Simulation summary

(11-20) O6Ru2Sr surface in P-31m, 7.9 Å film
functional: r2SCAN
surface energy: 0.85 J/m2

(11-20) BaGa2MgZn2 surface in P-3m1, 4.4 Å film
functional: r2SCAN
mean distance to the nearest neighbour: 2.781 Å
distance between the film's outermost nuclei: 2.598 Å
shortest distance between two atoms: 2.547 Å

(101) Ga4V2Zr surface in I4/mmm, 12.0 Å film
functional: r2SCAN
surface energy: 1.62 J/m2

(10-10) Au4Mg3Y2 surface in P-3m1, 12.3 Å film
functional: r2SCAN
remark: doubtful: the cell's symmetry or starting geometry may have kept it from a lower structure
surface energy: 1.15 J/m2

Ca2Pt3CuAl4 in P-4m2, neutral Al vacancy (site 1 of 3), 30-atom cell
functional: r2SCAN+SOC
density of states within about 0.4 eV of the Fermi level: 0.439 states/eV per atom

FeO6Sc2V in P2_1/c
functional: HSE06
net magnetic moment: 0.70 μB/atom

palmierite-type O8Sr3V2, iridium on the strontium site (Ir_Sr) (10-fold site), 1 in 6
functional: PBEsol
calculated gap between filled and empty levels: 0.000 eV

(100) Br2ORb4 surface in I4/mmm, 8.1 Å film
functional: LDA
calculated smallest direct gap: 0.392 eV